r²SCAN gives Chevrel-phase NaMo6Se8 a wavelength of the reflectance dip of 460 nm and a minimum reflectance of the dip of 36 %.

r2SCAN+rVV10 predicts that LaY3Sb4 [Cmmm, #65] has a wavelength of the reflectance dip of 470 nm and a minimum reflectance of the dip of 37 %.

r2SCAN+rVV10 gives Ag3Br3F [Cmcm] a wavelength of the reflectance dip of 500 nm and a minimum reflectance of the dip of 6 %.

r²SCAN gives TiGe [Pnma, #62] a wavelength of the reflectance dip of 420 nm and a minimum reflectance of the dip of 39 %.

r²SCAN gives Sc6RhZn2 [Immm, #71] a wavelength of the reflectance dip of 420 nm and a minimum reflectance of the dip of 40 %.

r²SCAN gives CaYS2 [P4/mmm, #123] a wavelength of the reflectance dip of 480 nm and a minimum reflectance of the dip of 2 %.

r²SCAN gives La2MgPt2Zn3 [Cm, #8] a wavelength of the reflectance dip of 740 nm and a minimum reflectance of the dip of 51 %.

r²SCAN gives Ti2TeS2 [P21/m, #11] a wavelength of the reflectance dip of 610 nm and a minimum reflectance of the dip of 34 %.

r²SCAN gives CaScCu2Ga2 [P-3m1, #164] a wavelength of the reflectance dip of 480 nm and a minimum reflectance of the dip of 43 %.

r²SCAN gives BaMgCu2 [R-3m, #166] a wavelength of the reflectance dip of 390 nm and a minimum reflectance of the dip of 39 %.

r²SCAN gives WFe2Ir [I-4m2, #119] a wavelength of the reflectance dip of 610 nm and a minimum reflectance of the dip of 57 %.

r2SCAN+rVV10 gives stannite-type Cu2HgSnTe4 a wavelength of the reflectance dip of 550 nm and a minimum reflectance of the dip of 33 %.

r²SCAN gives Zr2Ni2Cu2GaAl [P-4m2, #115] a wavelength of the reflectance dip of 510 nm and a minimum reflectance of the dip of 40 %.

r²SCAN predicts that Sm3Ru [Pnma] has a wavelength of the reflectance dip of 620 nm and a minimum reflectance of the dip of 54 %.

r²SCAN predicts that Ti5C4O [R-3m, #166] has a wavelength of the reflectance dip of 740 nm and a minimum reflectance of the dip of 34 %.

r²SCAN gives Ca2Pd3AlSi4 [P-4m2, #115] a wavelength of the reflectance dip of 440 nm and a minimum reflectance of the dip of 33 %.

r²SCAN predicts that Mg6NiAg2 [P-62m, #189] has a wavelength of the reflectance dip of 620 nm and a minimum reflectance of the dip of 71 %.

r²SCAN predicts that BaPt3In4 [R-3m] has a wavelength of the reflectance dip of 440 nm and a minimum reflectance of the dip of 42 %.

r²SCAN gives Mg8RuIr2 [Immm, #71] a wavelength of the reflectance dip of 400 nm and a minimum reflectance of the dip of 51 %.

r²SCAN predicts that NiPd5Al6 [Immm] has a wavelength of the reflectance dip of 520 nm and a minimum reflectance of the dip of 24 %.

r²SCAN predicts that SrPtAsO6 [P312, #149] has a wavelength of the reflectance dip of 570 nm and a minimum reflectance of the dip of 9 %.

r²SCAN predicts that Ca3Mg4Rh4 [Immm] has a wavelength of the reflectance dip of 480 nm and a minimum reflectance of the dip of 53 %.

r²SCAN gives HfPd2Cu [Pmmn, #59] a wavelength of the reflectance dip of 740 nm and a minimum reflectance of the dip of 45 %.

r²SCAN gives Y3Pd3Ag2 [P63/mcm, #193] a wavelength of the reflectance dip of 460 nm and a minimum reflectance of the dip of 31 %.

r²SCAN predicts that Ba2In4GaGe3 [P-4m2, #115] has a wavelength of the reflectance dip of 650 nm and a minimum reflectance of the dip of 56 %.

r²SCAN predicts that BiPtGaO6 [P-31c, #163] has a wavelength of the reflectance dip of 590 nm and a minimum reflectance of the dip of 17 %.

r²SCAN gives CaLaPd2P2 [P-3m1, #164] a wavelength of the reflectance dip of 520 nm and a minimum reflectance of the dip of 33 %.

r2SCAN+rVV10 predicts that Zr4PTe5 [C2/m] has a wavelength of the reflectance dip of 440 nm and a minimum reflectance of the dip of 32 %.

r²SCAN predicts that La2CuGe3 [P-6m2, #187] has a wavelength of the reflectance dip of 730 nm and a minimum reflectance of the dip of 51 %.

r²SCAN predicts that LiYGa4 [P-6m2, #187] has a wavelength of the reflectance dip of 480 nm and a minimum reflectance of the dip of 57 %.

r²SCAN predicts that SrPtZn6 [P4/mmm, #123] has a wavelength of the reflectance dip of 450 nm and a minimum reflectance of the dip of 62 %.

r²SCAN gives Mg2Ir3PtGe4 [P-4m2, #115] a wavelength of the reflectance dip of 650 nm and a minimum reflectance of the dip of 52 %.